Relaxed structures from a DFT study of interstitial C near the interface of Al2O3 on 4H-SiC(0001)

They can include metastable forms and reference structures, such as a clean host or a free molecule. Learned potentials proposed many of the starting structures, and made any amorphous part.

A periodic cell (Al100C151H8O162Si150, charge -2), relaxed in HSE06:
571
Lattice="10.6706 11.0892 0 -11.5242 11.0892 0 0.2194 0.2714 24.2736" pbc="T T T"
C -3.369 11.87 0.139
C 7.722 11.868 0.132
C -3.8 3.74 0.236
C 4.257 4.426 0.207
C -4.628 6.651 0.239
C 0.414 8.179 0.239
C -5.531 9.615 0.186
C 5.558 9.625 0.208
C -1.232 14.178 0.24
C -4.245 14.815 0.193
C 3.847 15.534 0.203
C -5.078 17.732 0.211
C -0.034 19.288 0.203
C 0.026 0.088 0.324
C -0.797 3.069 0.257
C -7.687 7.503 0.282
C 3.406 7.542 0.326
C -2.427 8.915 0.262
C -8.539 10.461 0.261
C 2.599 10.511 0.31
C -0.425 11.22 0.285
C -6.374 12.593 0.325
C -2.901 19.979 0.298
C 2.194 2.321 0.375
C 1.26 5.227 0.393
C 4.733 12.614 0.353
C 1.777 13.439 0.38
C 0.829 16.323 0.359
C -2.098 17.057 0.426
C -1.659 5.97 0.451
Si -2.512 2.505 0.805
Si -6.371 6.19 0.786
Si 4.71 6.186 0.774
Si -4.215 8.399 0.794
Si 6.851 8.384 0.807
Si 0.848 9.912 0.816
Si -5.056 11.345 0.803
Si 6.034 11.345 0.822
Si -2.948 13.598 0.786
Si 0.438 1.833 0.906
Si -3.383 5.443 0.919
Si 1.679 7.005 0.888
Si -7.197 9.2 0.9
Si 3.901 9.224 0.948
Si -10.253 9.886 0.882
Si -2.119 10.682 0.89
Si 8.968 10.664 0.87
Si 0.013 12.941 0.892
Si -5.942 14.348 0.852
Si 5.168 14.361 0.869
Si -3.831 16.522 0.881
Si 1.246 18.101 0.857
Si 2.611 4.043 1.003
Si -1.201 7.69 1.003
Si -8.059 12.146 0.981
Si 3.048 12.179 1.022
Si 2.189 15.153 1.003
Si -1.646 18.776 0.997
Si -0.413 4.732 1.077
Si -0.848 15.826 1.058
C -2.516 2.512 2.739
C -6.375 6.224 2.721
C 4.714 6.222 2.715
C -4.204 8.434 2.72
C 6.878 8.426 2.729
C 0.893 9.938 2.743
C -5.073 11.376 2.73
C 6.025 11.382 2.744
C -2.944 13.604 2.726
C 0.475 1.8 2.797
C -3.381 5.467 2.805
C 1.736 6.965 2.792
C -7.224 9.198 2.778
C 3.876 9.214 2.815
C -10.202 9.915 2.778
C -2.097 10.661 2.781
C 9.002 10.659 2.768
C -8.07 12.135 2.828
C 0.052 12.902 2.789
C -5.938 14.348 2.758
C 5.162 14.36 2.773
C -3.814 16.55 2.779
C 1.306 18.053 2.771
C 2.597 4.018 2.854
C -0.399 4.735 2.906
C -1.233 7.702 2.858
C 3.032 12.16 2.859
C 2.174 15.121 2.854
C -0.824 15.829 2.89
C -1.662 18.784 2.852
Si -1.245 1.295 3.401
Si -2.118 4.227 3.442
Si -5.093 4.995 3.401
Si 3.03 5.753 3.42
Si -2.951 7.201 3.415
Si -5.924 7.946 3.36
Si 5.162 7.943 3.372
Si -8.927 8.684 3.408
Si 2.164 8.698 3.405
Si -0.808 9.44 3.413
Si -3.799 10.156 3.385
Si 7.296 10.152 3.384
Si -6.769 10.903 3.41
Si 4.329 10.915 3.434
Si -9.785 11.637 3.418
Si 1.312 11.648 3.417
Si -1.669 12.391 3.394
Si -4.647 13.108 3.364
Si 6.45 13.112 3.377
Si -7.63 13.87 3.431
Si -2.547 15.317 3.426
Si -5.525 16.078 3.384
Si 2.605 16.85 3.419
Si -3.386 18.281 3.404
Si -1.243 20.52 3.418
Si 0.895 3.506 3.47
Si 0.046 6.474 3.469
Si 3.47 13.886 3.45
Si 0.469 14.603 3.466
Si -0.382 17.562 3.462
C 0.902 3.502 5.343
C -2.102 4.238 5.327
C 3.034 5.735 5.311
C 0.048 6.465 5.343
C -2.949 7.206 5.306
C -5.928 7.944 5.271
C 5.164 7.941 5.279
C 2.174 8.686 5.303
C -0.802 9.434 5.304
C -3.796 10.155 5.284
C 7.298 10.154 5.283
C -6.78 10.899 5.298
C 4.318 10.906 5.316
C -9.776 11.635 5.306
C 1.323 11.638 5.309
C -1.661 12.386 5.295
C 9.431 12.383 5.299
C -4.65 13.11 5.273
C 6.445 13.115 5.284
C -7.633 13.858 5.314
C 3.465 13.869 5.332
C 0.478 14.596 5.341
C -2.527 15.327 5.315
C -5.515 16.078 5.284
C 5.584 16.083 5.298
C 2.608 16.829 5.313
C -0.376 17.555 5.338
C -3.377 18.289 5.297
C 1.753 19.768 5.304
C -1.236 20.519 5.305
Si 0.47 1.775 5.934
Si 2.612 4.006 5.936
Si -0.386 4.736 5.947
Si -3.378 5.483 5.928
Si 4.741 6.222 5.922
Si 1.756 6.96 5.943
Si -1.237 7.707 5.927
Si -4.227 8.438 5.92
Si 6.868 8.432 5.914
Si -7.206 9.173 5.918
Si 3.886 9.175 5.923
Si 0.902 9.914 5.934
Si -2.089 10.658 5.914
Si 9.002 10.656 5.917
Si -5.072 11.386 5.908
Si 6.025 11.39 5.918
Si -8.064 12.129 5.918
Si 3.033 12.135 5.931
Si 0.047 12.867 5.936
Si -2.952 13.604 5.921
Si 8.143 13.605 5.931
Si -5.92 14.351 5.911
Si 5.178 14.357 5.926
Si 2.184 15.101 5.946
Si -0.813 15.826 5.942
Si -3.806 16.566 5.918
Si 4.315 17.318 5.927
Si 1.329 18.049 5.948
Si -1.669 18.79 5.923
Si 0.472 20.998 5.926
C 0.477 1.77 7.814
C 2.616 3.999 7.819
C -0.38 4.732 7.827
C -3.365 5.487 7.807
C 4.746 6.218 7.808
C 1.76 6.947 7.825
C -1.232 7.705 7.803
C -4.228 8.437 7.806
C 6.87 8.431 7.796
C -7.207 9.173 7.813
C 3.887 9.172 7.817
C 0.912 9.9 7.817
C -2.086 10.655 7.799
C 9.004 10.655 7.8
C -5.077 11.382 7.791
C 6.02 11.385 7.8
C -8.062 12.128 7.798
C 3.037 12.131 7.814
C 0.058 12.86 7.82
C -2.95 13.602 7.808
C 8.143 13.606 7.816
C -5.913 14.353 7.797
C 5.184 14.359 7.811
C 2.188 15.092 7.831
C -0.807 15.821 7.823
C -3.791 16.569 7.798
C 4.319 17.315 7.816
C 1.332 18.036 7.832
C -1.663 18.79 7.8
C 0.479 20.988 7.808
Si -0.815 2.998 8.433
Si -1.658 5.984 8.44
Si -2.518 8.929 8.434
Si 8.574 8.926 8.429
Si 5.598 9.658 8.449
Si -8.489 10.407 8.44
Si -0.369 11.126 8.436
Si -3.379 11.871 8.428
Si 7.714 11.877 8.437
Si -6.347 12.623 8.408
Si 4.75 12.628 8.425
Si -9.334 13.361 8.434
Si -1.237 14.086 8.427
Si -4.211 14.859 8.445
Si -7.195 15.579 8.434
Si 3.901 15.587 8.443
Si -2.087 17.068 8.438
Si -5.068 17.794 8.442
Si 0.044 19.264 8.446
Si -0.803 22.216 8.428
Si 1.331 5.222 8.459
Si -4.64 6.712 8.453
Si 3.466 7.446 8.452
Si 0.476 8.173 8.45
Si -5.501 9.664 8.456
Si 2.611 10.409 8.46
Si 1.769 13.363 8.452
Si 6.886 14.867 8.457
Si 0.899 16.311 8.467
Si 3.038 18.542 8.458
C -0.824 2.98 10.309
C -1.64 5.996 10.305
C -4.634 6.711 10.332
C 3.462 7.436 10.343
C 0.488 8.152 10.338
C -2.519 8.931 10.309
C 8.573 8.929 10.303
C 5.596 9.65 10.342
C -8.49 10.415 10.336
C -0.355 11.105 10.317
C -3.393 11.859 10.319
C 7.697 11.872 10.329
C -6.346 12.628 10.274
C 4.755 12.642 10.293
C -9.326 13.363 10.333
C -1.241 14.066 10.3
C -7.188 15.566 10.327
C 3.905 15.58 10.335
C -2.068 17.078 10.307
C -5.06 17.785 10.316
C 0.055 19.249 10.335
C -0.796 22.199 10.308
C 1.334 5.2 10.363
C -5.507 9.662 10.364
C 2.615 10.418 10.369
C 1.781 13.366 10.361
C -4.195 14.871 10.357
C 6.9 14.891 10.367
C 0.897 16.291 10.377
C 3.031 18.541 10.357
Si 0.478 1.755 10.888
Si 2.631 3.992 10.937
Si -0.408 4.72 10.929
Si 4.768 6.212 10.933
Si -1.234 7.712 10.948
Si 3.896 9.157 10.948
Si -2.084 10.644 10.903
Si 8.997 10.647 10.89
Si -8.04 12.142 10.919
Si 0.056 12.841 10.895
Si -2.951 13.578 10.874
Si 8.13 13.594 10.899
Si -5.894 14.338 10.904
Si 5.203 14.357 10.918
Si -0.846 15.8 10.948
Si 4.34 17.314 10.943
Si -1.668 18.801 10.942
Si 0.481 20.966 10.944
Si -3.314 5.551 11.028
Si 1.763 6.916 10.974
Si -4.218 8.426 10.992
Si 6.875 8.411 10.981
Si -7.214 9.18 10.963
Si 0.915 9.859 10.971
Si -5.107 11.39 10.962
Si 5.984 11.377 10.964
Si 3.074 12.152 10.965
Si 2.205 15.091 10.951
Si -3.747 16.622 11.012
Si 1.326 18.012 10.964
H 0.519 1.702 12.36
H 4.751 6.182 12.422
H 0.081 12.802 12.367
H 4.315 17.288 12.432
O -0.533 4.65 12.507
O -1.987 10.703 12.53
O 9.068 10.71 12.524
O -3.041 13.486 12.529
O -0.993 15.695 12.528
O 2.8 3.97 12.605
O -3.13 5.75 12.643
O 1.859 6.864 12.625
O -1.342 7.87 12.598
O -4.18 8.314 12.59
O 6.911 8.267 12.575
O 3.829 9.242 12.588
O -7.316 9.308 12.609
O 0.887 9.618 12.608
O 5.761 11.418 12.585
O -5.296 11.501 12.607
O -7.908 12.226 12.586
O 3.238 12.247 12.643
O 8.014 13.538 12.557
O -5.888 14.206 12.572
O 5.203 14.296 12.587
O 2.369 15.106 12.63
O -3.573 16.793 12.629
O 1.41 17.973 12.623
O -1.772 18.954 12.589
O 0.476 20.773 12.584
Al 4.267 10.804 13.434
Al -2.977 7.436 13.536
Al -6.834 10.899 13.526
Al -7.478 13.899 13.49
Al -3.442 18.439 13.531
Al -4.579 13.283 13.644
Al 3.629 14.007 13.567
Al -1.67 4.039 13.677
Al 2.012 8.359 13.743
Al -0.855 9.348 13.697
Al 9.129 12.092 13.748
Al -2.151 15.035 13.674
Al 1.609 19.573 13.658
Al -1.405 20.475 13.668
Al -1.898 12.014 13.78
Al 6.495 13.488 13.778
Al 2.123 16.479 13.949
Al 2.632 5.301 14.001
O -0.734 2.551 14.106
O -1.155 13.592 14.149
O -0.543 11.026 14.413
O 10.407 11.038 14.438
O -3.794 14.728 14.516
O -3.298 3.786 14.592
O -2.365 8.898 14.606
O -8.378 10.077 14.622
O 2.727 10.079 14.557
O -3.526 12.009 14.579
O 7.533 12.125 14.587
O -6.471 12.789 14.56
O -2.845 19.893 14.577
O 4.021 4.224 14.654
O 4.775 13.137 14.667
O 3.491 15.474 14.744
O 2.443 18.142 14.725
O 0.063 19.877 14.749
O 2.909 6.956 14.773
O 0.485 8.604 14.784
O 1.305 4.429 14.923
Al -10.074 10.905 14.889
Al 1.158 11.018 14.905
O -9.561 12.606 14.918
O 1.653 12.726 14.882
O -1.24 5.177 15.045
O 0.834 15.576 14.95
Al 0.707 2.699 15.09
O 5.127 10.6 15.114
Al 0.314 13.818 15.077
O -1.774 16.132 15.096
O -3.407 6.81 15.219
O -5.931 10.37 15.161
O -3.87 17.778 15.207
Al -3.02 5.157 15.7
Al -3.618 16.069 15.693
Al -4.383 11.095 15.77
Al 6.717 11.179 15.778
Al 0.249 5.423 15.971
Al 3.849 9.605 16.005
Al -0.306 16.483 15.984
Al -7.285 9.513 16.064
Al -2.886 8.351 16.22
Al -6.769 12.309 16.235
Al 4.363 12.41 16.227
Al -3.378 19.376 16.182
Al -7.042 15.274 16.351
Al 3.995 15.415 16.436
Al 2.378 18.171 16.488
O -0.218 2.304 16.622
Al 3.073 7.073 16.606
O 4.726 8.129 16.57
Al 0.453 8.491 16.617
O 0.667 10.601 16.622
O 0.514 17.911 16.557
Al -0.053 19.64 16.565
O 1.081 6.785 16.704
O -10.603 10.551 16.667
O -0.49 13.37 16.657
O -5.262 15.294 16.684
O -6.604 7.914 16.822
O 2.382 8.809 16.774
O 7.454 9.986 16.812
O 5.759 15.444 16.778
O -3.701 9.946 16.894
O -5.105 12.377 16.856
O 6.019 12.46 16.909
O 1.841 19.894 16.875
O 3.238 5.225 17.01
O -7.631 10.998 17.046
O 3.495 11.083 17.018
O -7.471 13.688 17.098
O 3.617 13.787 17.147
O -1.795 19.447 17.065
O -1.341 8.374 17.152
O -2.161 5.092 17.302
O -2.748 15.948 17.34
O 2.774 16.548 17.278
Al 0.111 0.861 17.562
O 0.413 4.566 17.555
Al -0.109 11.924 17.605
O -0.115 15.724 17.637
O -4.201 18.533 17.648
Al -1.04 3.556 17.742
O -3.811 7.404 17.693
Al -4.639 13.922 17.715
Al 6.401 14.05 17.704
Al -9.207 10.4 17.839
Al -1.473 14.52 17.754
Al 2.003 10.293 17.878
Al 5.664 7.968 18.098
O -2.955 13.543 18.092
O 8.074 13.834 18.148
Al -5.476 7.709 18.186
Al 1.961 5.079 18.32
O -9.751 12.106 18.337
Al -2.446 6.47 18.365
O 9.336 11.36 18.425
Al 1.422 16.158 18.441
Al -3.168 17.3 18.364
O -1.357 11.077 18.53
O 1.482 12.012 18.465
O 3.434 7.016 18.553
O 0.691 8.918 18.584
Al 7.422 10.427 18.623
Al -8.278 13.096 18.558
Al 2.856 13.111 18.596
Al -4.006 10.224 18.672
O 0.066 19.959 18.689
O 5.754 9.664 18.797
O -5.595 9.411 18.856
Al -1.67 19.681 18.855
Al -1.129 9.023 19.012
O 2.402 3.46 19.19
O -0.845 13.583 19.226
O 1.917 14.549 19.212
O -0.464 2.631 19.262
C 4.779 6.704 19.316
O 2.918 9.66 19.253
O -5.439 14.428 19.312
O -1.833 17.966 19.322
O -1.272 7.203 19.429
Al 2.066 7.939 19.37
O -8.5 9.954 19.363
Al -2.315 12.379 19.41
O 5.711 14.543 19.371
O -5.742 6.416 19.514
O -4.16 11.807 19.527
O -6.967 12.169 19.493
O 4.173 12.229 19.537
Al 8.679 12.683 19.454
O -2.92 9.239 19.587
O 8.345 9.24 19.597
Al 4.41 10.426 19.622
O 6.959 11.973 19.615
O 1.46 6.145 19.654
Al -6.851 10.358 19.672
O 1.251 17.451 19.696
O -2.966 5.5 19.773
Al -5.529 16.188 19.844
O -3.827 16.608 19.804
Al 1.348 19.427 19.845
Al -4.616 5.096 19.957
Al 1.017 2.857 20.143
Al 0.574 13.847 20.188
Al -5.605 13.037 20.434
Al 5.534 13.122 20.448
O -7.669 8.121 20.543
Al -1.651 6.291 20.936
O -0.895 9.533 20.901
Al -2.266 17.283 20.933
O -10.021 12.437 21.05
Al -6.669 6.866 21.053
O 2.59 7.898 21.086
O -1.829 12.058 21.143
O 1.181 12.444 21.12
Al 4.145 7.007 21.171
O 9.167 12.24 21.23
O 0.199 15.227 21.21
O -1.288 20.778 21.165
O 0.682 4.133 21.273
Al 1.477 5.857 21.44
Al -2.587 9.155 21.376
Al 8.494 9.173 21.439
O 4.383 10.133 21.38
O -6.601 10.278 21.438
Al 0.996 16.878 21.434
Al -0.152 11.122 21.595
Al 10.702 11.371 21.555
O -7.099 13.607 21.613
O 4.045 13.689 21.627
O 2.971 16.568 21.626
O 0.967 19.966 21.552
O 3.329 5.464 21.727
O -2.814 7.379 21.739
O -0.641 17.883 21.696
O -3.35 18.462 21.695
O -4.659 5.133 21.799
O -0.08 6.892 21.76
O -4.294 13.336 21.766
O 6.781 13.431 21.822
O -5.282 16.135 21.817
O 5.593 7.825 21.886
O -5.369 7.851 21.852
O -1.852 4.696 22.042
Al -8.075 9.285 22.041
O -3.823 10.317 21.979
O 7.179 10.314 21.953
O -2.373 15.724 21.966
Al 2.803 9.439 22.124
O 1.11 9.833 22.052
Al -8.548 12.527 22.128
Al 2.647 12.598 22.155
Al -3.146 11.97 22.374
Al 7.784 11.99 22.381
Al -3.437 3.954 22.542
Al 5.625 9.53 22.519
Al -5.346 9.576 22.489
Al -3.983 14.988 22.465
Al -4.769 17.8 22.527
Al -0.506 19.59 22.504
Al -4.215 6.772 22.581
Al -0.045 8.531 22.555
Al -7.539 15.156 22.62
Al 3.545 15.188 22.634
Al -0.759 15.292 22.738
Al -0.262 4.196 22.771
O -8.368 10.931 23.029
O -7.537 8.044 23.143
O -1.734 9.168 23.139
O 2.961 11.118 23.13
O 2.623 2.803 23.202
O 3.572 8.278 23.235
O -11.134 11.523 23.193
O -0.438 11.746 23.187
O 2.21 13.955 23.207
O 0.732 16.374 23.225
O -2.256 20.176 23.182
O 1.149 5.292 23.272
H -6.173 12.859 23.505
H 4.924 12.886 23.535
H -1.38 6.283 23.637
H -1.813 17.385 23.611
